Computed values

Compound & System & Method & Remark & Result \\
\hline
CHOH* → CH* + OH* on Si-terminated IrSi(011) (b < a < c) & - & harmonic transition-state theory on r2SCAN+rVV10//rev-vdW-DF2 & the same calculation in rev-vdW-DF2 missed its lab check on barriers & log10 of the forward rate constant in s⁻¹ (200 °C) 12.1; log10 of the forward rate constant in s⁻¹ (300 °C) 12.2; log10 of the forward rate constant in s⁻¹ (400 °C) 12.2; log10 of the backward rate constant in s⁻¹ (300 °C, per site at unit coverages) 3.3 \\
adsorbate-free Ir(111) & N atom (bonded to 2 C and Ta; N-C 1.45 to 1.47 Å, N-Ta 2.06 Å) of intact adsorbed Ta(NMe2)5, adsorbate coverage of 0.98 per nm² & r2SCAN ΔSCF on r2SCAN+rVV10 geometries & not checked against measurements; partly dissociated, with a bond stretched by over 18% & core-level N 1s binding-energy shift (relative to N bonded to 2 C and Ta in gaseous Ta(NMe2)5, 1.44, 1.45 and 2.03 Å from its heavy neighbours, after adding the adsorbate-free surface's work function) 0.54 eV; initial-state part of the N 1s shift (relative to N bonded to 2 C and Ta in gaseous Ta(NMe2)5, 1.44, 1.45 and 2.03 Å from its heavy neighbours, after adding the adsorbate-free surface's work function) 2.55 eV; final-state (screening) part of the N 1s shift (relative to N bonded to 2 C and Ta in gaseous Ta(NMe2)5, 1.44, 1.45 and 2.03 Å from its heavy neighbours, after adding the adsorbate-free surface's work function) -2.01 eV \\
gas-phase dissociative ionization e⁻ + ZnEt(iBu) → Zn(iBu)⁺ + C2H5 + 2 e⁻ & - & ωB97M-V//ωB97X-D3(BJ) & not checked against measurements & thermochemical threshold energy at 0 K 9.59 eV \\
oxygen vacancy (V_O) close to the interface between amorphous HfO$_2$ and amorphous InGaZn$_4$O$_7$ & 1.8 Å into the amorphous InGaZn4O7 from interface 1, total charge +1, reaction: H in the O vacancy → the vacancy + H on a nearby anion & HSE06 + transition-state theory with a kT/h prefactor & one path at one site in one model; more than one step, with one saddle converged; not checked against measurements & log10 of the zero-point-corrected forward rate per second (at 125 °C) -2.3; log10 of the zero-point-corrected forward rate per second (at 400 °C) 4.1 \\
non-crystalline SiOₓ of composition x = 1.75 (Si$_{40}$O$_{70}$ cell) & reaction Si-O + H2O → Si-OH + H-O of one molecule with one Si-O bond, at one 1.64 Å bond picked for a low transition state and for a low product, with the attacked Si bonded to 3 O and 1 Si, and the leaving O to 2 Si at an angle of 139° to the bond & r2SCAN on r2SCAN+rVV10 geometries & not checked against measurements; the glass is a bond-switching model & energy of the molecule beside the bond before it reacts (relative to the free gas and the empty glass) -0.25 eV \\
Mn–As pair (neutral atoms, isolated) & lowest-energy state found, with respect to the isolated atoms & scalar-relativistic PBE0 & not checked against measurements & interaction energy (2 Å apart) -0.707 eV; interaction energy (2.2 Å apart) -1.267 eV \\
gas-phase reaction Al(N(CH3)2)2Cl → AlH(N(CH3)2)Cl + CH3NCH2 & - & PBE0-D3(BJ) & - & magnitude of the transition state's imaginary frequency 557 cm-1; C-H distance in the transition state (breaking bond) 1.736 Å; Al-N distance in the transition state (breaking bond) 1.96 Å; Al-H distance in the transition state (forming bond) 1.707 Å \\
gas-phase reaction SbEt3 + NH3 → SbEt2(NH2) + C2H6 & - & PBE0-D3(BJ) & - & magnitude of the transition state's imaginary frequency 827 cm-1; N-H distance in the transition state (breaking bond) 1.135 Å; Sb-C distance in the transition state (breaking bond) 2.741 Å; C-H distance in the transition state (forming bond) 1.642 Å; Sb-N distance in the transition state (forming bond) 2.217 Å \\